We ran optB88-vdW//r²SCAN+rVV10 on MoCl5 adsorbed on a full inhibitor layer of bis(dimethylamino)dimethylsilane (bound by SiMe2(NMe2)2 + H* → SiC4H12N* + C2H7N; 2.1 per nm²), less one molecule per cell, on amorphous SiO2 with 4.1 OH per nm² (1.45 nm² cell) (remark: not checked against measurements; a better pose may have been missed; one patch of a glass that a learned potential made; the reference layer relaxed to a lower form; the slab has a lower form) and found that its molecular adsorption energy (negative if bound) is -0.85 eV.
When bis(ethylcyclopentadienyl)ruthenium adsorbed on a full inhibitor layer of CF3COOH (bound by CF3COOH → C2O2F3* + ½ H2; 6.3 per nm²), less one molecule per cell, on clean ruthenium (0001) surface (1.57 nm² surface unit cell) is calculated with r²SCAN+rVV10 (remark: not checked against measurements; the inhibitors move aside, over an unknown barrier), the molecular adsorption energy (negative if bound) is -0.94 eV.
When Si2Cl6 adsorbed on a full inhibitor layer of (dimethylamino)trimethylsilane (bound by SiMe3(NMe2) → SiC5H14N* + ½ H2; 2.0 per nm²) on clean tungsten (110) surface (1.48 nm² surface unit cell) is calculated with r²SCAN+rVV10 (remark: not checked against measurements; it binds more strongly between the inhibitors), the molecular adsorption energy (negative if bound) is -0.47 eV.
We ran optB88-vdW//r²SCAN+rVV10 on Si2Cl6 adsorbed on a full inhibitor layer of butanethiol (bound by BuSH → C4H9S* + ½ H2; 6.1 per nm²) on clean copper (111) surface (1.48 nm² surface unit cell) (remark: not checked against measurements) and found that its molecular adsorption energy (negative if bound) is -0.56 eV.
We ran optB88-vdW//r²SCAN+rVV10 on trichloro(cyclopentadienyl)hafnium adsorbed on β-Si3N4(0001) slab carrying 6.0 OH and 6.0 NH surface groups per nm² (1.50 nm² surface unit cell) (remark: not checked against measurements; includes a surface proton's move; the slab has a lower form) and found that its molecular adsorption energy (negative if bound) is -1.25 eV.
We ran rev-vdW-DF2//r²SCAN+rVV10 on tricarbonyl(cycloheptatriene)molybdenum adsorbed on bare TiSi2(001) in the C54 phase (1.57 nm² surface unit cell) (remark: not checked against measurements; a lower, reacted state exists; includes a rearrangement of the surface; the adsorbed molecule has a nearly broken bond; the slab has a lower form) and found that its molecular adsorption energy (negative if bound) is -2.98 eV.
We ran r²SCAN+rVV10 on (dimethylamino)trimethylsilane adsorbed on bare amorphous HfO2 (1.19 nm² cell) (remark: one patch of a glass that a learned potential made) and found that its molecular adsorption energy (negative if bound) is -1.80 eV.
We ran rev-vdW-DF2//r²SCAN+rVV10 on tetrakis(dimethylamido)hafnium adsorbed on a full inhibitor layer of aniline (bound by aniline + OH* → C6H6N* + H2O; 4.2 per nm²), less one molecule per cell, on Cu2O(100) with 5.6 bridging OH per nm² (a model of copper's native oxide) (1.43 nm² cell) (remark: not checked against measurements) and found that its molecular adsorption energy (negative if bound) is -0.77 eV.
When H2 adsorbed on a full inhibitor layer of butanethiol (bound by BuSH + OH* → C4H9S* + H2O; 3.1 per nm²) on amorphous Ta2O5 with 4.7 OH per nm² (1.27 nm² cell) is calculated with ωB97M-V//r²SCAN+rVV10 (remark: r2SCAN+rVV10 missed its lab check on layers' densities and losses; one patch of a glass that a learned potential made; the slab has a lower form), the molecular adsorption energy (negative if bound) is -0.10 eV.
When H2 adsorbed on a full inhibitor layer of pyrrole (bound by pyrrole → C4H4N* + ½ H2; 4.6 per nm²) on clean molybdenum (110) surface (1.54 nm² surface unit cell) is calculated with rev-vdW-DF2//r²SCAN+rVV10 (remark: r2SCAN+rVV10 missed its lab check on layers' densities and losses), the molecular adsorption energy (negative if bound) is -0.08 eV.
We ran ωB97M-V//r²SCAN+rVV10 on MoO2Cl2 adsorbed on a full inhibitor layer of aniline (bound by aniline → aniline*; 0.9 per nm²) on amorphous Al2O3 with a surface F density of 7.2 nm⁻² (1.11 nm² surface unit cell) (remark: not checked against measurements; includes a rearrangement of the surface; one patch of a glass that a learned potential made; the slab has a lower form) and found that its molecular adsorption energy (negative if bound) is -0.95 eV.
We ran r²SCAN+rVV10 on methanesulfonic acid adsorbed on clean TiN(100) (1.16 nm² surface unit cell) (remark: not checked against measurements) and found that its molecular adsorption energy (negative if bound) is -0.97 eV.
When MoOF4 adsorbed on bare Pt(111) (1.07 nm² cell) is calculated with r²SCAN+rVV10 (remark: its electronic state is in doubt), the molecular adsorption energy (negative if bound) is -0.67 eV.
When WCl5 adsorbed on bare Co(0001) (0.84 nm² cell) is calculated with optB88-vdW//r²SCAN+rVV10 (remark: not checked against measurements; its electronic state is in doubt), the molecular adsorption energy (negative if bound) is -3.70 eV.
When bis(ethylcyclopentadienyl)ruthenium adsorbed on a full inhibitor layer of aniline (bound by aniline + OH* → C6H6N* + H2O; 2.7 per nm²), less one molecule per cell, on amorphous TiO2 with 4.1×10¹⁴ OH/cm² (1.46 nm² surface unit cell) is calculated with HSE06-D3(BJ)//r²SCAN+rVV10 (remark: not checked against measurements; one patch of a glass that a learned potential made), the molecular adsorption energy (negative if bound) is -1.28 eV.
When tetrakis(dimethylamido)hafnium adsorbed on a full inhibitor layer of butylphosphonic acid (bound by BuPO3H2 + OH* → PC4H10O3* + H2O; 4.5 per nm²), less one molecule per cell, on hydroxylated m-ZrO2(-111) slab carrying 4.5 bridging OH per nm² (1.33 nm² surface unit cell) is calculated with r²SCAN+rVV10 (remark: not checked against measurements; the reference layer relaxed to a lower form), the molecular adsorption energy (negative if bound) is -0.83 eV.
We ran optB88-vdW//r²SCAN+rVV10 on SiCl4 adsorbed on bare Ge(100), with buckled dimers (p(2×2)) (1.28 nm² cell) (remark: not checked against measurements) and found that its molecular adsorption energy (negative if bound) is -0.52 eV.